Simulation summary

Compound; System; Functional; Remark; Nuclear quadrupole coupling constant C_Q of ¹⁷O [MHz]; Electric-field-gradient (EFG) asymmetry η
low-density a-InGaZnO4 (ρ = 5.53 g/cm³); O atom (bonded to 1 In, 1 Ga and 2 Zn at 1.88 to 2.21 Å), no defects, quench #5; DFT (r2SCAN); "such values missed their lab check; a learned potential made the glass"; -1.65; 0.88
amorphous In-Ga-Zn oxide (In:Ga:Zn = 1:3:6); "O atom (bonded to 2 Ga and 1 Zn; 2.73 Å from the defect) at interstitial H (charge +1; as a hydroxyl; nearest metals Zn at 2.4 Å, Ga at 2.4 Å, Ga at 2.5 Å, Ga at 2.5 Å and Zn at 2.6 Å)"; DFT (r2SCAN); "such values missed their lab check; a learned potential made the glass; includes a lasting rearrangement of the glass"; 4.48; 0.38